Simulation summary

Formula	Case	Functional	Remark	Net Ru growth per cycle (300 °C) [atoms/nm²]	Net Ru growth per cycle (400 °C) [atoms/nm²]
Ru growth on Ru(0001) by thermal ALD with alternating pulses of Ru(DMPD)2 and O<sub>3</sub>	doses: 10 Pa for 2 s then 100 Pa for 10 s, with 5 s purges, dmpd: 2,4-dimethylpentadienyl	a mean-field microkinetic model on optB88-vdW//rev-vdW-DF2 (worse than guessing on published processes)	this model missed its lab check; the model has no sink for the precursor's carbon, so any that stays limits growth; self-limited growth	1.4	1.6